DFT results

We ran G₀W₀@r2SCAN (with r2SCAN's spin-orbit coupling added) on Sr4Sn4O11 (P1) and found that its calculated lowest direct energy gap at the G0W0 level including spin–orbit interaction is 2.62 eV and its lowest direct bandgap relative to the fundamental bandgap (one-shot GW with spin-orbit interaction) is 0.13 eV.
When SbAs3Se6 (P21/m) is calculated with G₀W₀@r2SCAN (with r2SCAN's spin-orbit coupling added), the calculated lowest direct energy gap at the G0W0 level including spin–orbit interaction is 1.07 eV and the lowest direct bandgap relative to the fundamental bandgap (one-shot GW with spin-orbit interaction) is 0.14 eV.
When Ag₂CdSiSe₃S (Pc, #7) is calculated with G₀W₀@r2SCAN (with r2SCAN's spin-orbit coupling added), the calculated lowest direct energy gap at the G0W0 level including spin–orbit interaction is 2.22 eV and the lowest direct bandgap relative to the fundamental bandgap (one-shot GW with spin-orbit interaction) is 0.12 eV.
When SiTe (Cmc2₁, #36) is calculated with G₀W₀@r2SCAN (with r2SCAN's spin-orbit coupling added), the calculated lowest direct energy gap at the G0W0 level including spin–orbit interaction is 1.31 eV and the lowest direct bandgap relative to the fundamental bandgap (one-shot GW with spin-orbit interaction) is 0.18 eV.
When ordered ZnTe₀.₅Se₀.₅ (P4̄m2, #115) is calculated with G₀W₀@r2SCAN (with r2SCAN's spin-orbit coupling added), the calculated lowest direct energy gap at the G0W0 level including spin–orbit interaction is 2.06 eV and the lowest direct bandgap relative to the fundamental bandgap (one-shot GW with spin-orbit interaction) is 0.00 eV.
When Ag₂CdSiTe₃Se (Cm, #8) is calculated with G₀W₀@r2SCAN (with r2SCAN's spin-orbit coupling added), the calculated lowest direct energy gap at the G0W0 level including spin–orbit interaction is 1.14 eV and the lowest direct bandgap relative to the fundamental bandgap (one-shot GW with spin-orbit interaction) is 0.00 eV.
When ordered MgSe₀.₂S₀.₈ (I4/mmm, #139) is calculated with G₀W₀@r2SCAN (with r2SCAN's spin-orbit coupling added), the calculated lowest direct energy gap at the G0W0 level including spin–orbit interaction is 4.54 eV and the lowest direct bandgap relative to the fundamental bandgap (one-shot GW with spin-orbit interaction) is 0.15 eV.
We ran G₀W₀@r2SCAN (with r2SCAN's spin-orbit coupling added) on HgCd4Te5 (R3m) and found that its calculated lowest direct energy gap at the G0W0 level including spin–orbit interaction is 0.86 eV and its lowest direct bandgap relative to the fundamental bandgap (one-shot GW with spin-orbit interaction) is 0.00 eV.
We ran G₀W₀@r2SCAN (with r2SCAN's spin-orbit coupling added) on Ba₆Hf₅S₁₆ (I4/mmm, #139) and found that its calculated lowest direct energy gap at the G0W0 level including spin–orbit interaction is 2.00 eV and its lowest direct bandgap relative to the fundamental bandgap (one-shot GW with spin-orbit interaction) is 0.35 eV.
We ran G₀W₀@r2SCAN on 8H-SiC (P6₃mc, #186) and found that its calculated lowest direct energy gap at the G0W0 level including spin–orbit interaction is 4.21 eV and its lowest direct bandgap relative to the fundamental bandgap (one-shot GW with spin-orbit interaction) is 1.20 eV.
We ran G₀W₀@r2SCAN (with r2SCAN's spin-orbit coupling added) on MgBe₄Te₅ (P3m1, #156) and found that its calculated lowest direct energy gap at the G0W0 level including spin–orbit interaction is 3.16 eV and its lowest direct bandgap relative to the fundamental bandgap (one-shot GW with spin-orbit interaction) is 0.40 eV.
When Hg3BeTe4 (I-42m) is calculated with G₀W₀@r2SCAN (with r2SCAN's spin-orbit coupling added), the calculated lowest direct energy gap at the G0W0 level including spin–orbit interaction is 0.65 eV and the lowest direct bandgap relative to the fundamental bandgap (one-shot GW with spin-orbit interaction) is 0.00 eV.